ScAg4/Ga2AsP(001) interface by r²SCAN with HSE06 band edges (remark: this method failed its lab check) -> Schottky barrier to the conduction band 0.90 eV, Schottky barrier to the valence band 0.90 eV